Calculated properties

Compound  Symmetry  Case  Method  Remark  Result
InGa3Se4  P3m1  -2.4% uniaxial strain along [11-20]  PBE+D3(BJ)  -  average transverse strain 0.573 %
CaSc₂Sn₂  #99  at p = 8 GPa  PET-MAD-S 1.6 (machine-learned potential)  doubtful: it relaxed to a cell whose proportions differ from the given one's by over 8%  volume 29 Å³/atom
GeO₆Si₂  #5  +3% equibiaxial strain in (001), other strain components zero  PBE  doubtful  hole conductivity effective mass (directional harmonic mean) 3.735 m0
Al₅Co  #123  -  PBE  -  lowest optical phonon frequency at Γ (imaginary shown as negative) 71.46 cm-1
In₃N₄Sc  #156  constrained to the In₃AlN₄ lattice  LDA  -  hole conductivity effective mass (directional harmonic mean) 0.631 m0
chalcopyrite As₂SiZn  #122  (100) in-plane biaxial strain of -1%  PBEsol+U  -  effective mass of electrons 0.34 m0
As₅In₇P₂  #160  -  GFN1-xTB (tight binding)  -  volume 28 Å³/atom
SSbScTe₂  -  two-dimensional crystal  HSEsol  -  computed energy gap 1.5 eV
GeO₄Si  #5  under uniaxial strain of +3% in the [001] direction  PBEsol  -  volume 17 Å³/atom
CdZnS2  P-4m2  on the lattice of CdZnSe2  Stillinger-Weber (force field)  -  bulk modulus B0 52 GPa
Cl₆Cs₂InLi  #123  -  PBEsol  -  enthalpy of formation -1.7 eV atom⁻¹
FeB-type TiSi  Pnma  -  PBEsol  -  volume 15 Å³/atom
Hf₄Si₅W  #166  at p = 6 GPa  PW91  -  DOS near EF (about ±0.2 eV) 0.295 states/eV per atom
BaHfO₆SnSr  #47  under uniaxial strain of +0.8% in the [010] direction  PBEsol  -  computed minimum vertical band gap 3.478 eV
Ag2CuSn  P21/m  +1% uniaxial strain along [001]  LDA (VWN)  -  DOS near EF (about ±0.2 eV) 0.249 states/eV per atom
NbSbTe₄  #187  at p = 2 GPa  PBE+D3(BJ)  -  volume 26 Å³/atom
SnSSe  -  sheet  PBE  -  computed minimum vertical band gap 1.000 eV
Ba₂LaLiO₁₂Ti₄  #139  -  LDA  -  volume 12 Å³/atom
Ge₂SSe₃  #5  under uniaxial strain of +1.6% in the [001] direction  PBE  -  maximum first-shell Ge–neighbour separation r_max 2.403 Å; average transverse strain -0.235 %
RuNiCuAl3  P3m1  -  TPSS  -  DOS near EF (about ±0.2 eV) 0.508 states/eV per atom
AlSbV₆  #200  (111) in-plane biaxial strain of -1.5%  PET-OMat-S (machine-learned potential)  -  volume 14 Å³/atom
Li₂NbO₆V  #146  -  PBE  -  lowest optical phonon frequency at Γ (imaginary shown as negative) 150.0 cm-1
CdCs₄HgTe₂  #166  (0001) in-plane biaxial strain of +1%  PET-OMAD-S (machine-learned potential)  -  total energy per atom referenced to zero strain 0.836 meV/atom; average in-plane stress (tensile positive) 0.316 GPa
WC-type MoN  P-6m2  +2% uniaxial strain along [1-100], other dimensions held  PBEsol  without LO-TO splitting  top zone-centre optical mode 493 cm-1